Simulation summary

| Crystal | Space group | System | Functional | Remark | Result |
|---|---|---|---|---|---|
| ordered Ge0.625Si0.375 | Pm | neutral silicon vacancy (site 2 of 3), calculated in a cell of 32 atoms | HSE06 | - | theoretical largest spacing between adjacent energy levels near the Fermi level 0.263 eV; theoretical gap between the highest occupied and lowest unoccupied levels 0.000 eV |
| Ca2Ni4InSb3 | C222 | lanthanum incorporated on the calcium sublattice, 1 in every 6 substituted | PBEsol | - | D(E) averaged from about 0.4 eV below to about 0.4 eV above EF 0.556 states/eV per atom |
| Cu6InO8 | Fm-3m | C substituting for O, 12.5% C | HSE12 | - | D(E) averaged from about 0.4 eV below to about 0.4 eV above EF 0.286 states/eV per atom |
| Bi2Ge3O9 | P63/m | silicon incorporated on the germanium sublattice, 1 in every 6 substituted | HSE06 | - | theoretical largest spacing between adjacent energy levels near the Fermi level 4.614 eV; theoretical gap between the highest occupied and lowest unoccupied levels 4.614 eV |
| AuGa2 | Fm-3m | (111) slab, 14.0-Å-thick slab | PBEsol | doubtful | E_vac − EF 4.29 eV |
| MgZr3N | Pmmm | neutral zirconium vacancy (site 2 of 2), calculated in a cell of 30 atoms | HSEsol | - | D(E) averaged from about 0.4 eV below to about 0.4 eV above EF 0.487 states/eV per atom |
| IrSiTe | P21/c | - | PBEsol | - | formation energy from the elements -0.51 eV per atom |
| NiAlGe | F-43m | (110) slab, 3.9-Å-thick slab | PBEsol | doubtful | E_vac − EF 4.71 eV |